[HSEsol] Hf8Co4SnSb3 (Cm, no. 8): calculated band-gap energy = 0.0 eV
[r2SCAN+D4] tetragonal SiS2 (I-42d), Bi substituting for Si, 1 in 16: net magnetic moment of the simulation cell (spin only) = 1 Bohr magnetons, largest atomic spin magnetic moment = 0.137 Bohr magnetons
[PET-OMat-S (machine-learned potential)] Ca2Cr3O8(110) surface (C2/m, no. 12), 5.1 Å thick layer: surface energy γ = 0.6 J/m^2
[r²SCAN] ZrCoGe (Cmc2_1, no. 36): lattice parameter along the a axis = 4.074 angstrom, b lattice parameter = 7.058 angstrom, length of lattice vector c = 6.544 angstrom, crystallographic density D_x = 7.865 g/cm3, avg. NN distance r_NN = 2.489 angstrom, mean bond length at the Zr site for 14-fold coordination = 2.935 angstrom
[HSE] PtCu6 (I4/mmm), neutral Cu vacancy (site 3 of 3), 35-atom cell, Pt-rich (remark: doubtful: it includes the strain energy of another functional's geometry): ΔE_f = 0.8 eV
[SOGGA11-X] Cd2SnSe2S2 (P1, no. 1) (remark: doubtful: it includes the strain energy of another functional's geometry): mixing enthalpy with respect to I-4 Cd2SnSe4 and I-4 Cd2SnS4 = 1.728 meV/atom
[rev-vdW-DF2] Hf5Si3 (P6_3/mcm, no. 193), substitutional calcium on the hafnium site (Ca_{Hf}) (15-fold site), 1 out of 20 (remark: doubtful: it includes the strain energy of another functional's geometry): energy of substitution = 1.3 eV
[r2SCAN+D3(BJ)] ZrNbTe4 (P-3m1, no. 164), neutral tellurium-on-niobium antisite defect (Te_{Nb}), 24-atom supercell: DOS within ~0.4 eV of E_F = 0.479 states/eV per atom